Calculated properties

At the DD-RSH-CAM level, KCN (P4mm, no. 99) shows a computed excess of the least direct gap over the band gap by DD-RSH-CAM of 0.51 eV.
At the DFT (PBEsol) level, the tantalum vanadium molybdenum carbide TaV2Mo2C3 (I4/mmm, no. 139) shows a bulk modulus of 292 GPa.
At the r2SCAN meta-GGA level, the tantalum nitride Ta3N4 (Cmmm, no. 65) shows a net magnetic moment of 0.00 μB/atom.
At the r2SCAN meta-GGA level, the manganese hafnium nitride MnHfN (P21/m, no. 11) shows a bulk modulus of 160 GPa.